First-principles data

Crystal	Symmetry	Functional	Remark	Result
CaHgIn2F10	P-1	DFT-HSE06	doubtful: it includes the strain energy of another functional's geometry	energy of formation -2.7 eV per atom
Cs2NaIrCl6	Fm-3m, No. 225	r2SCAN+D3(BJ)	-	lowest optical phonon at the zone centre (negative if imaginary) 55.52 cm⁻¹; mean electronic relative permittivity 3.128; long-wavelength refractive index (mean over directions) 1.769; birefringence (extraordinary less ordinary index) 0.000